Simulation summary

## lanthanum niobium silicide (LaNbSi) in P4/nmm, #129
DFT (r2SCAN) results
maximum magnetic moment on an individual atom: 0.21 μB
magnitude of the spin polarization at the Fermi level: 42 %

## barium rhodium iridium antimonide (Ba2RhIrSb2) in P-4m2, #115
r2SCAN+rVV10 results
remark: the magnetic order is undecided
maximum magnetic moment on an individual atom: 0.41 μB
spontaneous magnetization: 0.05 T
magnitude of the spin polarization at the Fermi level: 26 %
energy gain of the FM state over the most stable alternative spin configuration: 0.9 meV per magnetic atom

## europium copper telluride (EuCu2Te2) in P-3m1, #164
r2SCAN+rVV10 results
remark: the magnetic order is undecided
maximum magnetic moment on an individual atom: 6.89 μB
spontaneous magnetization: 0.67 T
energy gain of the FM state over the most stable alternative spin configuration: 1 meV per magnetic atom

## CaNi3Cu2 intermetallic in P6/mmm, #191
DFT (r2SCAN) results
remark: the magnetic order is undecided
maximum magnetic moment on an individual atom: 0.23 μB
spontaneous magnetization: 0.08 T
magnitude of the spin polarization at the Fermi level: 43 %
energy gain of the FM state over the most stable alternative spin configuration: 0.0 meV per magnetic atom

## CoPt4CuAl2 intermetallic in Amm2, #38
DFT-PBEsol results
maximum magnetic moment on an individual atom: 1.62 μB
spontaneous magnetization: 0.20 T
magnitude of the spin polarization at the Fermi level: 31 %
energy gain of the FM state over the most stable alternative spin configuration: 39 meV per magnetic atom

## PaN2 in Fm-3m
r2SCAN+rVV10 results
remark: the magnetic order is undecided
maximum magnetic moment on an individual atom: 0.29 μB
spontaneous magnetization: 0.18 T
magnitude of the spin polarization at the Fermi level: 9 %
energy gain of the FM state over the most stable alternative spin configuration: 3 meV per magnetic atom

## LiNb3O4 in P-4m2
DFT (r2SCAN) results
remark: the magnetic order is undecided
maximum magnetic moment on an individual atom: 0.88 μB
spontaneous magnetization: 0.00 T
magnitude of the spin polarization at the Fermi level: 0.0 %
energy gain of the FM state over the most stable alternative spin configuration: -180 meV per magnetic atom

## cerium osmium iodide (Ce2Os2I) in P-6m2, #187
DFT (r2SCAN) results
remark: the magnetic order is undecided
maximum magnetic moment on an individual atom: 1.06 μB
spontaneous magnetization: 0.25 T
magnitude of the spin polarization at the Fermi level: 17 %
energy gain of the FM state over the most stable alternative spin configuration: 1.2 meV per magnetic atom